Calculated properties

According to HSE06, HgPbS2 (space group Cm) has a calculated bandgap energy of 1.7 eV.